DFT (PBEsol) run on Fr₂AlSb₂ in C2/c, neutral Al vacancy, 30-atom supercell (remark: doubtful: it relaxed to a cell whose proportions differ from the given one's by over 8%) finished: electronic density of states near the Fermi level (within about 0.4 eV) = 0.514 states/eV per atom
DFT (PBEsol) run on In₃P₂As in Pmn2₁, (100) facet, 6.3 Å thin film finished: EA = 4.6 eV
SCAN+rVV10 run on chalcopyrite CuBS₂, B-site Au, 1 of 8 replaced (remark: doubtful: the moment doesn't fit the electron count, so bands are partly filled on this k-mesh) finished: net spin magnetization integrated over the cell = 0.990 μB, largest single-site spin moment (m_max) = 0.099 μB
optB88-vdW run on BaPb₃ in R3̄m, (0001) facet, 5.7 Å thin film finished: electron work function = 2.9 eV